## B19 AuCd in Pmma, r2SCAN structure, axes b < a < c
HSE06 + Boltzmann transport with a constant mean free path results
remark: not checked against measurements
three-axis-averaged transverse orbital Δρ/ρ(0) at Bℓ = 100 T nm (ℓ the mean free path): 1.5 %
three-axis-averaged transverse orbital Δρ/ρ(0) at Bℓ = 1000 T nm (ℓ the mean free path): 31 %
longitudinal orbital MR ratio [ρ(B) − ρ(0)]/ρ(0) at Bℓ = 100 T nm, three-axis mean: 0.50 %
longitudinal orbital MR ratio [ρ(B) − ρ(0)]/ρ(0) at Bℓ = 1000 T nm, three-axis mean: 9.2 %

## Ge in place of one Al atom 4.7 Å below the Al(111) surface
rev-vdW-DF2 results
remark: this method missed its lab check on pure metals
E_sub (Ge replacing Al, solid Ge and Al as references): 0.40 eV

## RhCl adsorbed on Rh(111) precovered with 9.9 O per nm², 1.01 nm² cell
r2SCAN+rVV10//rev-vdW-DF2 results
remark: the same calculation in rev-vdW-DF2 missed its lab check on clean surfaces; the layer rearranges into a higher form than its reference, and a lower one may exist; the search may have missed a lower arrangement of the layer; the slab's lower magnetic state isn't used
E_form (ref. Rh(s), HCl(g), H2(g)): 0.87 eV
change in adsorption energy relative to the clean surface (positive = weaker binding): 0.76 eV

## hydroxylated monoclinic ZrO2(-111), with 4.5 bridging OH per nm², after adsorbing 6.0 HF per nm², removal of one surface atom as H2O(g), 1.33 nm² cell
r2SCAN+rVV10 results
remark: not checked against measurements; a rebuilt layer, which a real surface needn't reach; an upper bound
ΔE_removal at the most favorable site found, with any ligands drawn from the surface: 1.07 eV

## gaseous MnMe, name: methylmanganese
PBE0-D3(BJ)//ωB97X-D3(BJ) results
remark: not checked against measurements
vertical photodetachment energy of the anion: 0.73 eV

## tetragonal (P42/nmc) ZrO2 with Ce on 12.5% of the cation sites, stress-free, one quasi-random Zr28Ce4O64 cell
DFT (PBEsol) results
remark: not checked against measurements
mean high-frequency relative permittivity: 5.91

## bare GaN(10-10), Si atom (in C4H12NSi; bonded to 2 C and N, and to N of the surface) of reacted SiMe3(NMe2) (split into C4H12NSi (on Ga and N) and CH3 (on Ga)), coverage 1.01 per nm²
PBEsol ΔSCF on r2SCAN+rVV10 geometries results
remark: its lab check passed, but had no case like this; other products may be lower
binding energy E_b of the silicon 2p3/2 level with respect to the vacuum level of the surface without adsorbates (calibrated to one measured line): 106.37 eV

## thermal atomic layer deposition of Mo on the (110) face of molybdenum from allyldicarbonyl(cyclopentadienyl)molybdenum(II) and then N2O, doses: 10 Pa for 2 s then 100 Pa for 10 s, with 5 s purges
a mean-field microkinetic model on optB88-vdW//rev-vdW-DF2 (worse than guessing on published processes) results
remark: this model missed its lab check; the precursor already loosens a ligand as it lands; the model has no sink for the precursor's carbon, so any that stays limits growth; saturation is unsure, as dense layers rebuild the surface; self-limited growth, with solid MoO2 favoured
net growth per cycle (GPC) of Mo at 300 °C: 1.3 atoms/nm²